Computed values

Q: What does scattering in proportion to the density of states in r2SCAN with spin-orbit coupling give for SnGa₂Te (space group I4̄2d) (temperature: 300, doping: 20)?
A: The Seebeck coefficient at room temperature and an electron concentration of 10²⁰ cm⁻³ with a scattering rate proportional to the density of states is -1 μV/K and the Seebeck coefficient α at room temperature for 10²⁰ cm⁻³ hole doping with relaxation time τ ∝ 1/DOS is 38 μV/K.